Task: estimate the optB88-vdW result for B₂BaGeO₆ (R3̄).
Answer: calculated widest DOS gap near the Fermi level E_F 4.273 eV and calculated energy separation between the highest filled and lowest empty states 4.273 eV

Q: What does r2SCAN give for a neutral interstitial O atom (Oᵢ) in As₃NbP₃Ta₅ (P3m1) (36 atoms per supercell)?
A: The max. displacement of host atoms is 0.118 angstrom.

Q: What does MACE-MPA-0 (machine-learned potential) give for CaGa₃Mg (I4̄m2)?
A: The lowest zone-centre optic mode frequency (negative when imaginary) is 70.07 cm⁻¹.

Task: estimate the r2SCAN result for the (112̄0) surface of CoIr₃ (R3̄m) (slab thickness = 8.0 Å).
Answer: magnetic moment per atom 0.62 μB per atom

Q: What does PBEsol give for ordered W₁.₅Mo₁.₅Pt (P4̄m2)?
A: The DOS within ~0.4 eV of E_F is 0.794 states/eV per atom.

Q: What does DD-r2SCANH give for a neutral S vacancy (VS) (site 4 of 4) in Cd₂MgS₂Se (Cm) (36 atoms per supercell)?
A: The calculated widest DOS gap near the Fermi level E_F is 2.968 eV and the calculated energy separation between the highest filled and lowest empty states is 2.968 eV.

Task: estimate the optB88-vdW result for an In-on-Mg substitution (InMg) in AlMgPt₂ (I4/mmm) (substitution level 1/8).
Answer: DOS within ~0.4 eV of E_F 0.331 states/eV per atom

Task: estimate the r2SCAN result for a Sr-on-La substitution (SrLa) in CsLa₂O₄Rb (P6̄m2) (substitution level 1/8).
Answer: calculated widest DOS gap near the Fermi level E_F 3.452 eV and calculated energy separation between the highest filled and lowest empty states 0.000 eV

Task: estimate the HSE06 result for a neutral I vacancy (VI) (site 1 of 3) in a sheet of HgI₂ (24-atom simulation cell, Hg-rich chemical potentials) (remark: doubtful: it includes the strain energy of another functional's geometry).
Answer: energy of formation 1.48 eV

Task: estimate the optB86b-vdW result for AgCuHf₂Mg₂Zn₂ (P4̄m2) (remark: doubtful).
Answer: DOS within ~0.4 eV of E_F 0.376 states/eV per atom

Task: estimate the GW (G0W0@HSE06) result for a neutral Al-on-In antisite defect (AlIn) (site 1 of 2) in Al₃GaIn₂P₆ (C2) (36 atoms per supercell).
Answer: calculated widest DOS gap near the Fermi level E_F 2.153 eV and calculated energy separation between the highest filled and lowest empty states 2.153 eV

Q: What does LDA give for CN₄Y₅ (R3̄m)?
A: The DOS within ~0.4 eV of E_F is 0.256 states/eV per atom.